We ran LDA on Cr3C2 (#63) and found that its density of states within about 0.4 eV of the Fermi level is 0.785 states/eV per atom. When the (010) surface of Y2ScAu (Imm2) (10.2 Å film) is calculated with PET-OMAD-S (machine-learned potential), the surface energy is 0.83 J/m2. We ran r2SCAN+D3(BJ)-ATM+SOC on RhCa2 (#225) and found that its volume is 26.7 Å³/atom. When a film, in (101) orientation, of GaPt3 (approximately 9 Å thick, with Ni on the outermost Pt sites) is calculated with EV93 (remark: doubtful), the work function is 4.21 eV.